Computed values

PET-OMat-S (machine-learned potential) run on WCrPd6 (Pmm2) finished: formation energy = -0.07 eV atom⁻¹
MACE-MPA-0 (machine-learned potential) run on magnesium strontium uranium oxide (Mg2SrUO6) (R-3) finished: formation energy = -3.05 eV atom⁻¹
r2SCAN meta-GGA run on Cu2Ga4AsPSe4 (C222) finished: formation energy = -0.54 eV atom⁻¹
DFT-LDA run on Ta2WS4Se2 (P3m1) (remark: doubtful: it includes the strain energy of another functional's geometry) finished: formation energy = -1.01 eV atom⁻¹
HSE06 hybrid DFT run on Nb4Te5S3 (Cm) (remark: doubtful: it includes the strain energy of another functional's geometry) finished: formation energy = -0.79 eV atom⁻¹
PET-OMAD-S (machine-learned potential) run on TeSe (P1) finished: formation energy = -0.02 eV atom⁻¹
PET-MAD-S 1.6 (machine-learned potential) run on silver gold antimonide (Ag12AuSb3) (Fmm2) finished: formation energy = 0.03 eV atom⁻¹
r2SCAN meta-GGA run on Ti5Ge3C (P63/mcm) finished: formation energy = -0.86 eV atom⁻¹
r2SCAN meta-GGA run on lead cadmium fluoride (PbCdF4) (P4/mmm) finished: formation energy = -2.52 eV atom⁻¹
DFT (PBEsol) run on In3As2Sb (Immm) finished: formation energy = -0.03 eV atom⁻¹
AM05 run on Pb4S2SeTe (R3m) (remark: doubtful: it includes the strain energy of another functional's geometry) finished: formation energy = -0.55 eV atom⁻¹
SevenNet-0 (machine-learned potential) run on Mg2AgO6I (R3), R3 order with 62% unlike pairs finished: formation energy = -1.23 eV atom⁻¹
DFT-LDA run on Sc5Bi4Se (Immm) (remark: doubtful: it includes the strain energy of another functional's geometry) finished: formation energy = -0.94 eV atom⁻¹
RPA@r²SCAN run on tantalum aluminum fluoride (TaAlF5) (Immm) (remark: doubtful: a missing or small moment may come from starting with too little spin, or none) finished: formation energy = -2.67 eV atom⁻¹
PET-OMat-S (machine-learned potential) run on Co-Ni compound CoNi2 (C2/m) finished: formation energy = 0.00 eV atom⁻¹
MS2 run on calcium aluminum telluride (CaAl2Te4) (I422) (remark: doubtful: it includes the strain energy of another functional's geometry) finished: formation energy = -0.84 eV atom⁻¹
r²SCAN+rVV10 run on MnGeCl4 (C2/m) finished: formation energy = -1.28 eV atom⁻¹
DFT (PBEsol) run on Hg3Zn5S6Se2 (P3m1) finished: formation energy = -0.51 eV atom⁻¹
DFT (PBEsol) run on Zr-Au-Sn compound ZrAuSn (P-6m2) finished: formation energy = -0.51 eV atom⁻¹
r2SCAN meta-GGA run on Ti-Mo-Ir compound Ti5Mo4Ir (P4/mmm) finished: formation energy = -0.26 eV atom⁻¹
r2SCAN meta-GGA run on iron zinc titanium oxide (FeZnTi2O6) (R3) finished: formation energy = -2.63 eV atom⁻¹
DFT (PBEsol) run on CoPtNi5 (R3m) finished: formation energy = 0.05 eV atom⁻¹
LAK run on aluminum gallium arsenide (Al4GaAs5) (I-4) (remark: doubtful: it includes the strain energy of another functional's geometry) finished: formation energy = -0.56 eV atom⁻¹
r²SCAN+rVV10 run on zinc lead oxide (ZnPbO3) (R32), R32 order with 57% unlike pairs finished: formation energy = -1.27 eV atom⁻¹
revTPSS run on gallium thallium fluoride (GaTlF6) (R-3) (remark: doubtful: it includes the strain energy of another functional's geometry) finished: formation energy = -2.16 eV atom⁻¹
MACE-MPA-0 (machine-learned potential) run on SiZr3SnO10 (R3m) finished: formation energy = -2.73 eV atom⁻¹
MACE-MPA-0 (machine-learned potential) run on Mg2Lu2O5 (P63/mmc) finished: formation energy = -3.25 eV atom⁻¹
DFT (PBEsol) run on indium aluminum telluride (InAlTe2) (I4/mcm), started as C2/c finished: formation energy = -0.34 eV atom⁻¹
vdW-DF3-opt2 run on Hf2Ti2SSe7 (P3m1) (remark: doubtful: it includes the strain energy of another functional's geometry) finished: formation energy = -1.29 eV atom⁻¹
PET-OMAD-S (machine-learned potential) run on B6P5Sb (Cm) finished: formation energy = -0.24 eV atom⁻¹
MACE-MPA-0 (machine-learned potential) run on La2CdZnP2O2 (P-4m2) finished: formation energy = -1.91 eV atom⁻¹
r²SCAN+D4 run on C10H10F6IN2P (C2/m) finished: formation energy = -0.74 eV atom⁻¹